First-principles data

| Crystal | Symmetry | System | Method | Remark | Result |
|---|---|---|---|---|---|
| TaMn$_2$Si | Fm-3m | Ge on the Si site (GeSi), 1 in 8 | HSE12 | - | spin polarisation near the Fermi level -100 %; net spin moment of the cell 8 μB |
| 6H-ZnS | P63mc | Hg substituting for Zn (site 1 of 3), 16.7% Hg | HSE | - | lattice constant a 3.885 Å; lattice constant c 19.18 Å; mean distance from the doped site to its 4 nearest neighbours 2.511 Å; change in volume per atom 4.588 % |
| Cu2InSe2S | Cc | (010) surface, 5.9 Å film | PET-OMat-S (machine-learned potential) | - | surface energy 0.41 J/m² |
| Li$_2$TeCl$_6$ | P-31m | 2D form, 2 layers | HSE06+D3 | - | cleavage energy 0.14 J/m² |
| Ta5Se8 | C2/m | S substituting for Se (site 1 of 3), 1 in 16 | HSE | - | density of states within about 0.4 eV of the Fermi level 0.359 states/eV per atom |
| Ag2Au2AsF | Fdd2 | (010) surface, 7.1 Å film | HSE | - | theoretical smallest direct gap 0.917 eV |
| L21 TiCu$_2$Al (110) surface | - | 6.3 Å film | HSE | - | density of states within about 0.2 eV of the Fermi level 0.568 states/eV per atom |
| Cs$_2$Au$_2$SnS$_4$ | Fddd | neutral Au vacancy (VAu), 36-atom cell | r²SCAN | - | mean outward shift of the defect site's first shell of neighbours 0.051 Å; largest shift of a host atom 0.157 Å |
| IrCo2 | P-3m1 | - | HISS | not the ground state | density of states within about 0.4 eV of the Fermi level 0.307 states/eV per atom; spin polarisation near the Fermi level -1.34 %; largest spin moment on one atom 2.518 μB |
| MgLa2GeO6 | R-3 | Ir substituting for Mg, 1 in 4 | HSE | - | theoretical widest gap near the Fermi level 1.961 eV; theoretical gap between filled and empty levels 1.587 eV; net spin moment of the cell 1 μB; largest spin moment on one atom 0.732 μB |
| FeCo$_2$S$_4$ | I4$_1$/amd | Cu on the Fe site (CuFe), 1 in 4 | r²SCAN | - | lattice constant a 6.584 Å; lattice constant c 9.333 Å; mean distance from the doped site to its 4 nearest neighbours 2.231 Å; change in volume per atom 1.583 % |
| stannite Cu$_2$CdSnTe$_4$ | - | Mn on the Cd site (MnCd), 1 in 4 | GGA-PBEsol | - | substitution energy 0.90 eV |
| LaAg$_3$Zn$_2$ | P6$_3$/mmc | - | r²SCAN | - | lattice constant a 4.571 Å; lattice constant c 13.44 Å |
| NaLiRu$_2$O$_4$ | Fdd2 | - | LAK | - | density of states within about 0.4 eV of the Fermi level 0.457 states/eV per atom |
| Ba$_3$MgLa$_3$Se$_8$ | R-3m | neutral Se vacancy (VSe) (5-fold site), 30-atom cell | r²SCAN | - | mean outward shift of the defect site's first shell of neighbours 0.086 Å; largest shift of a host atom 0.205 Å |
| spinel MgIn$_2$Se$_4$ | - | neutral Mg self-interstitial (Mg$_{\mathrm{i}}$), 28-atom cell, from the pure elements | r²SCAN | - | formation energy 0.17 eV |
| Ti$_4$CrN$_5$ | I4/mmm | - | HSE | not the ground state; doubtful: it includes the strain energy of another functional's geometry | formation energy -1.61 eV per atom |
| Mg2YCu2Ge2 | R-3m | In substituting for Ge, 1 in 8 | HSE | - | density of states within about 0.4 eV of the Fermi level 0.190 states/eV per atom |
| FrK$_2$H$_3$ (11-20) surface | P-3m1 | 8.3 Å film | MS1 | - | surface energy 0.23 J/m² |
| ZrSiO4 | I41/amd | As substituting for Si, 1 in 6 | HSE | doubtful: it includes the strain energy of another functional's geometry | substitution energy 7.71 eV |
| L21 VNi$_2$Al | - | - | r2SCAN+SOC | - | density of states within about 0.4 eV of the Fermi level 0.925 states/eV per atom |
| ordered Cd0.25Zn0.75Se | Cm | substitutional B impurity at the Zn site (site 1 of 3), 1/12 substitution | GGA-PBEsol | - | substitution energy 3.18 eV |
| Co$_7$Al | Fm-3m | Ga on the Co site (GaCo) (next to 12 Co), 1 in 28 | r²SCAN | doubtful | net spin moment of the cell 44.19 μB |
| TaW$_2$MoS$_8$ | P1 | neutral S antisite on the W site (SW) (site 1 of 2), 24-atom cell, from the pure elements | PET-OMat-S (machine-learned potential) | doubtful: it includes the strain energy of another functional's geometry | formation energy 5.19 eV |